According to harmonic transition-state theory on RPBE//rev-vdW-DF2, the elementary step CCHCHCHCCHC* + * → CHCCHCHCHC* + C* on Rh(211) has a 200 °C forward rate constant, log10(k/s⁻¹) of 0.1, a 300 °C forward rate constant, log10(k/s⁻¹) of 2.4, a 400 °C forward rate constant, log10(k/s⁻¹) of 4.0 and a 300 °C reverse rate constant per site at unit coverages, log10(k/s⁻¹) of -1.5.
At the harmonic transition-state theory on rev-vdW-DF2 level, the reaction Ti(cyclo[CCHCHCHCH])(Cp)* → Ti(Cp)* + cyclo[CCHCHCHCH]* on Si-terminated C49-TiSi2(021) (axes a < c < b) (remark: this method missed its lab check on barriers; the surface itself rearranges) shows a 200 °C forward rate constant, log10(k/s⁻¹) of 1.3, a 300 °C forward rate constant, log10(k/s⁻¹) of 3.4, a 400 °C forward rate constant, log10(k/s⁻¹) of 4.8 and a 300 °C reverse rate constant per site at unit coverages, log10(k/s⁻¹) of 4.2.
At the harmonic transition-state theory on r²SCAN+rVV10//rev-vdW-DF2 level, OCHCHCO* → OCCHCO* + H* on Co(0001) (remark: the same calculation in rev-vdW-DF2 missed its lab check on barriers) shows a 200 °C forward rate constant, log10(k/s⁻¹) of 9.2, a 300 °C forward rate constant, log10(k/s⁻¹) of 9.9, a 400 °C forward rate constant, log10(k/s⁻¹) of 10.4, a 300 °C reverse rate constant per site at unit coverages, log10(k/s⁻¹) of 8.4 and a log10 of the fraction of gas-phase collisions with the surface that lead to reaction at 300 °C of 0.0.
According to harmonic transition-state theory on optB88-vdW//rev-vdW-DF2, the reaction Mo(N(CH3)2)2* + H* → Mo(N(CH3)2)* + HN(CH3)2* on Si-terminated hexagonal MoSi2(10-11) (remark: the same calculation in rev-vdW-DF2 missed its lab check on barriers; a lower path, on which other bonds change too, may exist) has a base-10 logarithm of the per-site forward rate constant in s⁻¹ at 200 °C and unit coverages of -2.4, a base-10 logarithm of the per-site forward rate constant in s⁻¹ at 300 °C and unit coverages of 0.5, a base-10 logarithm of the per-site forward rate constant in s⁻¹ at 400 °C and unit coverages of 2.6 and a 300 °C reverse rate constant per site at unit coverages, log10(k/s⁻¹) of 1.3.